GGA-PBE gives NaCrS2 [R-3m] (on the lattice of NaCrSe2) a mean distance to the nearest neighbour of 2.655 Å and a mean distance from the S site to its 3 nearest neighbours of 2.517 Å.